DFT results

evGW0@PBEsol run on CsRbLi2Hg2Te4 [Cmm2] finished: calculated band-gap energy = 2.89 eV
PET-OMAD-S (machine-learned potential) run on Cd2SnS2Te [P3m1], on the lattice of Cd2ZnS2Te finished: softest optical mode frequency at q = 0 (negative if unstable) = -44.20 cm-1
PBEsol run on Tl2VF6 [Fm-3m, #225], under uniaxial strain of +1.6% in the [111] direction, other dimensions fixed finished: mean nearest-neighbour (NN) spacing = 2.107 angstrom, min. Tl–1NN distance = 3.017 angstrom, longest Tl–X distance (X = first-shell neighbor) = 3.051 angstrom
rev-vdW-DF2 run on Ni3Sn [I4/mmm, #139], (110) biaxial strain, ε = -1% finished: density of states within about 0.2 eV of the Fermi energy = 0.616 states/eV per atom, average electron speed at the Fermi level = 4.175 10⁵ m/s
r2SCAN run on YInSSe [R3m] (remark: doubtful) finished: electron effective mass m* = 0.90 m0
r2SCAN run on delta-Al3Ni2, under uniaxial strain of -2% in the [11-20] direction finished: density of states within about 0.2 eV of the Fermi energy = 0.234 states/eV per atom, strain energy = 3.971 meV per atom, σ (uniaxial, tension positive) = -4.743 GPa
r2SCAN run on PtNiSi [F-43m] finished: density of states within about 0.2 eV of the Fermi energy = 0.503 states/eV per atom, average electron speed at the Fermi level = 5.730 10⁵ m/s, Voigt–Reuss–Hill shear modulus = 49.37 GPa, polycrystalline Young's modulus (Hill) = 137.2 GPa, elastic tensor component C11 = 252.8 GPa, elastic tensor component C12 = 184.8 GPa
rev-vdW-DF2 run on ZrV4Hf [F-43m] finished: density of states within about 0.2 eV of the Fermi energy = 1.994 states/eV per atom
optB86b-vdW run on OsPdAs [F-43m, #216] (remark: without LO-TO splitting) finished: highest phonon wavenumber at q = 0 (without LO–TO splitting) = 238 cm-1
mTASK run on Cs2PbZn2S4 [C2/m, #12] finished: calculated band-gap energy = 2.81 eV
M06-SX run on BaMn2NAs [I4mm, #107] finished: net magnetic moment μ = 1.55 μ_B/atom
HSE06+D3(BJ) run on HfSnS2Te2 [P3m1, #156] (remark: without LO-TO splitting) finished: highest phonon wavenumber at q = 0 (without LO–TO splitting) = 318 cm-1
HSE06 run on tungsten digermanide (WGe2) [I4/mmm, #139], (001) biaxial strain, ε = +2% finished: softest optical mode frequency at q = 0 (negative if unstable) = 147.3 cm-1
r2SCAN+rVV10 run on HfZrPtSe6 [P3m1, #156], (0001) biaxial strain, ε = +1% finished: softest optical mode frequency at q = 0 (negative if unstable) = 19.98 cm-1
PBEsol run on MgCdTe2 [Pmc21, #26] finished: E_f = -0.60 eV per atom
r2SCAN run on silicon(IV) oxide (SiO2) [C2, #5], under uniaxial strain of +1.5% in the [100] direction finished: longest O–X distance (X = first-shell neighbor) = 1.635 angstrom, mean strain normal to the load axis = -0.526 %
HSE06 run on Cu3Ga3SiSe8 [P-4, #81] finished: E_f = -0.61 eV per atom
PBEsol+D3(BJ) run on Na2ZnO2 [I4/mmm, #139] finished: E_f = -1.49 eV per atom [experiment: Na2ZnO2 (phase not stated): formation enthalpy -188 kcal/mol (298 K)]
r2SCAN+D3(BJ) run on InGa2AlO6 [P1, #1] finished: mixing energy relative to In3AlO6 and Ga3AlO6 in the R-3 structure = 26.66 meV per atom
HSE06 run on PbB2HfO6 [R-3, #148] finished: softest optical mode frequency at q = 0 (negative if unstable) = 67.01 cm-1
r2SCAN+rVV10 run on Mg4CoPt3Sb4 [P-43m, #215] finished: density of states within about 0.4 eV of the Fermi energy = 0.476 states/eV per atom
r2SCAN0 run on Y3Sc2InN6 [C2/m, #12] finished: calculated band-gap energy = 2.63 eV
PET-MAD-S 1.6 (machine-learned potential) run on ScAu4Sn [F-43m, #216] finished: volume = 19.8 Å^3/atom
rev-vdW-DF2 run on TlInSeCl6 [I-4], -2.4% uniaxial strain along [001], other dimensions held finished: calculated min. direct gap = 2.343 eV
r2SCAN run on Cd2Hg2ZnSe5 [Cm, #8] finished: ρ = 6.498 g/cc, mean nearest-neighbour (NN) spacing = 2.580 angstrom, a-axis lattice constant = 14.19 angstrom, cell parameter along the b axis = 4.272 angstrom, c-axis length = 10.50 angstrom, β (conventional cell) = 119.2 degrees
r2SCAN run on KGdPo2 [P63/mmc, #194] finished: softest optical mode frequency at q = 0 (negative if unstable) = 21.30 cm-1
MACE-MPA-0 (machine-learned potential) run on ZrAgAl [P-6m2, #187], under uniaxial strain of -0.75% in the [0001] direction (remark: without LO-TO splitting) finished: highest phonon wavenumber at q = 0 (without LO–TO splitting) = 285 cm-1
PET-OMAD-S (machine-learned potential) run on HgZnSe2 [Pmn21, #31] finished: softest optical mode frequency at q = 0 (negative if unstable) = 20.32 cm-1, mean phonon thermal conductivity κph at a temperature of 300 K = 1.161 W/mK, average lattice thermal conductivity of the isotopically pure crystal at 300 K = 1.169 W/mK
SevenNet-0 (machine-learned potential) run on BaTlO6I [P312, #149] finished: softest optical mode frequency at q = 0 (negative if unstable) = 64.33 cm-1
mBEEF run on W2MoRu [Fm-3m] finished: density of states within about 0.2 eV of the Fermi energy = 1.012 states/eV per atom, average electron speed at the Fermi level = 4.227 10⁵ m/s
GW (G0W0 from r2SCAN) run on K3H2F [P-3m1, #164] finished: calculated band-gap energy = 6.48 eV
PBEsol run on SrNiCuSi [P63mc, #186] (remark: without LO-TO splitting) finished: highest phonon wavenumber at q = 0 (without LO–TO splitting) = 357 cm-1